Simulation summary

- MoAsP (No. 29), +1% biaxial strain in the (001) plane: DFT (PBEsol) density of states within about 0.4 eV of the Fermi energy 0.255 states/eV per atom, strain energy E_s 3.217 meV per atom, half-trace of the in-plane stress tensor (compression negative) 3.264 GPa
- TiTa2S2Se4 (No. 156): rev-vdW-DF2 reflectivity R(λ = 589 nm) 28.46 %, index of refraction n for 589 nm light 3.138, imaginary part of the refractive index at 589 nm 0.650, index of refraction n for 193 nm light 1.653, imaginary part of the refractive index at 193 nm 2.033
- Np2Rh2In (P4/mbm): optPBE-vdW density of states within about 0.2 eV of the Fermi energy 2.483 states/eV per atom, degree of spin polarisation around E_F 75.03 %, largest atomic spin magnetic moment 3.504 μ_B
- SrNi2SiGe (I4mm): DFT (PBEsol) compression modulus 83 GPa